We ran r2SCAN+rVV10 on BiCl3/hydroxylated α-Al2O3(0001), bridging OH density 15.3 nm⁻² (coverage 0.73 per nm², intact) and found that its substrate deformation energy E_def,sub is 1.10 eV, its molecular deformation energy on adsorption is 0.93 eV, its adsorbate-surface interaction energy E_int at the adsorbed geometry is -4.01 eV, its ΔE_c,nl on adsorption (nonlocal dispersion term) is -0.47 eV, its change in zero-point energy upon adsorption is 0.01 eV and its highest normal-mode wavenumber of the adsorbate in the harmonic approximation is 251 1/cm.
We ran r2SCAN+rVV10 on tBuCOOH adsorbed on amorphous SiO2 with 2.1 OSiMe3 and 2.1 OH per nm² (coverage 0.69 per nm², intact) (remark: distant slab atoms move, so it may depend on the cell's size; one small patch, and a learned potential made the glass; the surface is metastable, as it has a lower form; at best metastable, as a reacted form is lower in r2SCAN+rVV10) and found that its substrate deformation energy E_def,sub is 0.33 eV, its molecular deformation energy on adsorption is 0.10 eV, its adsorbate-surface interaction energy E_int at the adsorbed geometry is -1.29 eV and its ΔE_c,nl on adsorption (nonlocal dispersion term) is -0.31 eV.
When GeCl4 adsorbed on Si(100)-(2×1), with one H on each dimer atom (coverage 0.85 per nm², intact) is calculated with r2SCAN+rVV10 (remark: at best metastable, as a reacted form is lower in r2SCAN+rVV10), the substrate deformation energy E_def,sub is 0.02 eV, the molecular deformation energy on adsorption is 0.00 eV, the adsorbate-surface interaction energy E_int at the adsorbed geometry is -0.35 eV, the ΔE_c,nl on adsorption (nonlocal dispersion term) is -0.29 eV, the change in zero-point energy upon adsorption is 0.01 eV and the highest normal-mode wavenumber of the adsorbate in the harmonic approximation is 447 1/cm.
We ran r2SCAN+rVV10 on Cr(CO)6 adsorbed on Ru(0001) precovered with 1 ML H in fcc hollows (coverage 0.99 per nm², intact) and found that its substrate deformation energy E_def,sub is 0.00 eV, its molecular deformation energy on adsorption is 0.01 eV, its adsorbate-surface interaction energy E_int at the adsorbed geometry is -0.46 eV and its ΔE_c,nl on adsorption (nonlocal dispersion term) is -0.40 eV.
When adsorbed H2S on clean NiAl(110) (coverage 1.08 per nm², intact) is calculated with r2SCAN+rVV10, the substrate deformation energy E_def,sub is 0.23 eV, the molecular deformation energy on adsorption is 0.00 eV, the adsorbate-surface interaction energy E_int at the adsorbed geometry is -0.69 eV, the ΔE_c,nl on adsorption (nonlocal dispersion term) is -0.18 eV, the change in zero-point energy upon adsorption is 0.07 eV and the highest normal-mode wavenumber of the adsorbate in the harmonic approximation is 2584 1/cm.
When Zr(NMe2)4 adsorbed on bare Co(0001) (coverage 0.68 per nm², intact) is calculated with r2SCAN+rVV10, the substrate deformation energy E_def,sub is 0.94 eV, the molecular deformation energy on adsorption is 1.81 eV, the adsorbate-surface interaction energy E_int at the adsorbed geometry is -5.56 eV and the ΔE_c,nl on adsorption (nonlocal dispersion term) is -1.28 eV.
We ran r2SCAN+rVV10 on CF2(ads) on clean Pt(111) (coverage 0.94 per nm², intact) and found that its substrate deformation energy E_def,sub is 0.28 eV, its molecular deformation energy on adsorption is 0.06 eV, its adsorbate-surface interaction energy E_int at the adsorbed geometry is -3.38 eV, its ΔE_c,nl on adsorption (nonlocal dispersion term) is -0.23 eV, its change in zero-point energy upon adsorption is 0.08 eV and its highest normal-mode wavenumber of the adsorbate in the harmonic approximation is 1075 1/cm.
When octafluorocyclobutane adsorbed on bare Ge(100), with buckled dimers (p(2×2)) (coverage 0.78 per nm², intact) is calculated with r2SCAN+rVV10, the substrate deformation energy E_def,sub is 0.00 eV, the molecular deformation energy on adsorption is 0.01 eV, the adsorbate-surface interaction energy E_int at the adsorbed geometry is -0.43 eV and the ΔE_c,nl on adsorption (nonlocal dispersion term) is -0.31 eV.
When C2H6 adsorbed on bare anatase TiO2(101) (coverage 0.86 per nm², intact) is calculated with r2SCAN+rVV10, the substrate deformation energy E_def,sub is 0.02 eV, the molecular deformation energy on adsorption is 0.02 eV, the adsorbate-surface interaction energy E_int at the adsorbed geometry is -0.39 eV and the ΔE_c,nl on adsorption (nonlocal dispersion term) is -0.18 eV.
When COS(ads) on clean Cu(111) (coverage 1.14 per nm², intact) is calculated with r2SCAN+rVV10 (remark: at best metastable, as a reacted form is lower in r2SCAN+rVV10), the substrate deformation energy E_def,sub is 0.03 eV, the molecular deformation energy on adsorption is 0.01 eV, the adsorbate-surface interaction energy E_int at the adsorbed geometry is -0.43 eV, the ΔE_c,nl on adsorption (nonlocal dispersion term) is -0.23 eV, the change in zero-point energy upon adsorption is 0.00 eV and the highest normal-mode wavenumber of the adsorbate in the harmonic approximation is 2083 1/cm.
When SiMe3(OEt) adsorbed on amorphous Si2N2O with 1.7 NH2, 3.4 OH and 3.4 NH per nm² (coverage 0.85 per nm², intact) is calculated with r2SCAN+rVV10 (remark: one small patch, and a learned potential made the glass; the surface is metastable, as it has a lower form), the substrate deformation energy E_def,sub is 0.06 eV, the molecular deformation energy on adsorption is 0.06 eV, the adsorbate-surface interaction energy E_int at the adsorbed geometry is -0.94 eV and the ΔE_c,nl on adsorption (nonlocal dispersion term) is -0.41 eV.
When TMA/GaN(10-10) (clean surface) (coverage 1.01 per nm², intact) is calculated with r2SCAN+rVV10 (remark: partly dissociated, with a bond stretched by over 18%; at best metastable, as a reacted form is lower in r2SCAN+rVV10), the substrate deformation energy E_def,sub is 0.90 eV, the molecular deformation energy on adsorption is 3.68 eV, the adsorbate-surface interaction energy E_int at the adsorbed geometry is -7.01 eV and the ΔE_c,nl on adsorption (nonlocal dispersion term) is -0.41 eV.
We ran r2SCAN+rVV10 on SiMe2(NMe2)2 adsorbed on bare AlN(10-10) (coverage 1.08 per nm², intact) (remark: at best metastable, as a reacted form is lower in r2SCAN+rVV10) and found that its substrate deformation energy E_def,sub is 0.51 eV, its molecular deformation energy on adsorption is 0.91 eV, its adsorbate-surface interaction energy E_int at the adsorbed geometry is -4.02 eV and its ΔE_c,nl on adsorption (nonlocal dispersion term) is -0.75 eV.
We ran r2SCAN+rVV10 on GaMe3 adsorbed on bare Ir(111) (coverage 0.98 per nm², intact) (remark: at best metastable, as a reacted form is lower in r2SCAN+rVV10) and found that its substrate deformation energy E_def,sub is 0.04 eV, its molecular deformation energy on adsorption is 0.20 eV, its adsorbate-surface interaction energy E_int at the adsorbed geometry is -0.81 eV and its ΔE_c,nl on adsorption (nonlocal dispersion term) is -0.40 eV.
We ran r2SCAN+rVV10 on Cl* on clean Ni(111) (coverage 1.20 per nm²) and found that its substrate deformation energy E_def,sub is 0.09 eV, its adsorbate-surface interaction energy E_int at the adsorbed geometry is -4.00 eV, its ΔE_c,nl on adsorption (nonlocal dispersion term) is -0.18 eV, its change in zero-point energy upon adsorption is 0.03 eV and its highest normal-mode wavenumber of the adsorbate in the harmonic approximation is 299 1/cm.
We ran r2SCAN+rVV10 on trisilylamine adsorbed on bare W(110) (coverage 0.88 per nm², intact) (remark: partly dissociated, with a bond stretched by over 18%; at best metastable, as a reacted form is lower in r2SCAN+rVV10) and found that its substrate deformation energy E_def,sub is 0.30 eV, its molecular deformation energy on adsorption is 5.03 eV, its adsorbate-surface interaction energy E_int at the adsorbed geometry is -12.25 eV and its ΔE_c,nl on adsorption (nonlocal dispersion term) is -0.83 eV.
We ran r2SCAN+rVV10 on EtOH adsorbed on a free monolayer of WSe2 (coverage 0.66 per nm², intact) and found that its substrate deformation energy E_def,sub is 0.00 eV, its molecular deformation energy on adsorption is 0.00 eV, its adsorbate-surface interaction energy E_int at the adsorbed geometry is -0.29 eV and its ΔE_c,nl on adsorption (nonlocal dispersion term) is -0.19 eV.
We ran r2SCAN+rVV10 on WCl5 adsorbed at the a-Si3N4 surface with 4.3 nm⁻² NH2 and 4.3 nm⁻² NH (coverage 0.86 per nm², intact) (remark: one small patch, and a learned potential made the glass; the surface is metastable, as it has a lower form; a bond of the surface opens) and found that its substrate deformation energy E_def,sub is 2.54 eV, its molecular deformation energy on adsorption is 1.32 eV, its adsorbate-surface interaction energy E_int at the adsorbed geometry is -6.14 eV, its ΔE_c,nl on adsorption (nonlocal dispersion term) is -0.61 eV, its change in zero-point energy upon adsorption is 0.02 eV and its highest normal-mode wavenumber of the adsorbate in the harmonic approximation is 373 1/cm.
We ran r2SCAN+rVV10 on ZrCp(NMe2)3 adsorbed on hydroxylated monoclinic HfO2(-111), with 2.3 terminal OH, 2.3 bridging OH and 2.3 H2O per nm² (coverage 0.76 per nm², intact) and found that its substrate deformation energy E_def,sub is 0.17 eV, its molecular deformation energy on adsorption is 0.12 eV, its adsorbate-surface interaction energy E_int at the adsorbed geometry is -1.32 eV and its ΔE_c,nl on adsorption (nonlocal dispersion term) is -0.69 eV.
When AlCl3(ads) on clean Au(111) (coverage 0.86 per nm², intact) is calculated with r2SCAN+rVV10 (remark: the real surface's reconstruction is left out), the substrate deformation energy E_def,sub is 0.02 eV, the molecular deformation energy on adsorption is 0.58 eV, the adsorbate-surface interaction energy E_int at the adsorbed geometry is -1.90 eV, the ΔE_c,nl on adsorption (nonlocal dispersion term) is -0.49 eV, the change in zero-point energy upon adsorption is 0.00 eV and the highest normal-mode wavenumber of the adsorbate in the harmonic approximation is 506 1/cm.
When W(CO)6 adsorbate on hydroxylated hexagonal wurtzite ZnO(10-10) with surface densities of 3.0 nm⁻² terminal OH, 3.0 nm⁻² bridging OH and 3.0 nm⁻² H2O (coverage 0.75 per nm², intact) is calculated with r2SCAN+rVV10, the substrate deformation energy E_def,sub is 0.01 eV, the molecular deformation energy on adsorption is 0.02 eV, the adsorbate-surface interaction energy E_int at the adsorbed geometry is -0.61 eV and the ΔE_c,nl on adsorption (nonlocal dispersion term) is -0.41 eV.
We ran r2SCAN+rVV10 on MoO2Cl2 over Mo(110) half covered by a (2×1) O adlayer in threefold hollows (coverage 0.89 per nm², intact) (remark: partly dissociated, with a bond stretched by over 18%) and found that its substrate deformation energy E_def,sub is 0.49 eV, its molecular deformation energy on adsorption is 3.80 eV, its adsorbate-surface interaction energy E_int at the adsorbed geometry is -6.83 eV, its ΔE_c,nl on adsorption (nonlocal dispersion term) is -0.64 eV, its change in zero-point energy upon adsorption is 0.01 eV and its highest normal-mode wavenumber of the adsorbate in the harmonic approximation is 691 1/cm.
We ran r2SCAN+rVV10 on AsH3 on 2×1-reconstructed Si0.5Ge0.5(100) with both atoms of each dimer capped by one H (coverage 0.82 per nm², intact) (remark: one random arrangement of the alloy) and found that its substrate deformation energy E_def,sub is 0.00 eV, its molecular deformation energy on adsorption is 0.00 eV, its adsorbate-surface interaction energy E_int at the adsorbed geometry is -0.20 eV, its ΔE_c,nl on adsorption (nonlocal dispersion term) is -0.15 eV, its change in zero-point energy upon adsorption is 0.02 eV and its highest normal-mode wavenumber of the adsorbate in the harmonic approximation is 2190 1/cm.
We ran r2SCAN+rVV10 on clean Si-Co-Si trilayer-terminated CoSi2(111) with adsorbed C2H4 (coverage 0.91 per nm², intact) (remark: distant slab atoms move, so it may depend on the cell's size) and found that its substrate deformation energy E_def,sub is 0.76 eV, its molecular deformation energy on adsorption is 2.65 eV, its adsorbate-surface interaction energy E_int at the adsorbed geometry is -4.72 eV, its ΔE_c,nl on adsorption (nonlocal dispersion term) is -0.25 eV, its change in zero-point energy upon adsorption is 0.06 eV and its highest normal-mode wavenumber of the adsorbate in the harmonic approximation is 3083 1/cm.
When adsorbed HfCl4 on clean TaC(100) (coverage 0.78 per nm², intact) is calculated with r2SCAN+rVV10, the substrate deformation energy E_def,sub is 0.82 eV, the molecular deformation energy on adsorption is 2.77 eV, the adsorbate-surface interaction energy E_int at the adsorbed geometry is -7.67 eV, the ΔE_c,nl on adsorption (nonlocal dispersion term) is -0.76 eV, the change in zero-point energy upon adsorption is 0.04 eV and the highest normal-mode wavenumber of the adsorbate in the harmonic approximation is 308 1/cm.
We ran r2SCAN+rVV10 on RuCp2 adsorbed on hydroxylated bixbyite Y2O3(111), with 3.1 bridging OH per nm² (coverage 0.52 per nm², intact) and found that its substrate deformation energy E_def,sub is 0.05 eV, its molecular deformation energy on adsorption is 0.02 eV, its adsorbate-surface interaction energy E_int at the adsorbed geometry is -1.01 eV and its ΔE_c,nl on adsorption (nonlocal dispersion term) is -0.54 eV.
We ran r2SCAN+rVV10 on HF adsorbed on bare zinc-blende ZnS(110) (coverage 0.82 per nm², intact) and found that its substrate deformation energy E_def,sub is 0.12 eV, its molecular deformation energy on adsorption is 0.04 eV, its adsorbate-surface interaction energy E_int at the adsorbed geometry is -0.80 eV, its ΔE_c,nl on adsorption (nonlocal dispersion term) is -0.08 eV, its change in zero-point energy upon adsorption is 0.06 eV and its highest normal-mode wavenumber of the adsorbate in the harmonic approximation is 3257 1/cm.
We ran r2SCAN+rVV10 on adsorbed TiCl4 on clean Cu2O(111) (coverage 0.81 per nm², intact) (remark: distant slab atoms move, so it may depend on the cell's size; the surface is metastable, as it has a lower form) and found that its substrate deformation energy E_def,sub is 1.33 eV, its molecular deformation energy on adsorption is 1.68 eV, its adsorbate-surface interaction energy E_int at the adsorbed geometry is -6.09 eV, its ΔE_c,nl on adsorption (nonlocal dispersion term) is -0.52 eV, its change in zero-point energy upon adsorption is 0.02 eV and its highest normal-mode wavenumber of the adsorbate in the harmonic approximation is 552 1/cm.
When NO on the unpassivated, Ti-terminated (111) surface of TiN (coverage 1.08 per nm², intact) is calculated with r2SCAN+rVV10 (remark: the slab's magnetism is unchecked; the slab's magnetism is probably much exaggerated), the substrate deformation energy E_def,sub is 0.21 eV, the molecular deformation energy on adsorption is 1.94 eV, the adsorbate-surface interaction energy E_int at the adsorbed geometry is -7.62 eV, the ΔE_c,nl on adsorption (nonlocal dispersion term) is -0.17 eV, the change in zero-point energy upon adsorption is 0.05 eV and the highest normal-mode wavenumber of the adsorbate in the harmonic approximation is 993 1/cm.
When AlMe3 adsorbed on bare bixbyite In2O3(111) (coverage 0.56 per nm², intact) is calculated with r2SCAN+rVV10 (remark: at best metastable, as a reacted form is lower in r2SCAN+rVV10), the substrate deformation energy E_def,sub is 0.48 eV, the molecular deformation energy on adsorption is 1.50 eV, the adsorbate-surface interaction energy E_int at the adsorbed geometry is -4.43 eV and the ΔE_c,nl on adsorption (nonlocal dispersion term) is -0.39 eV.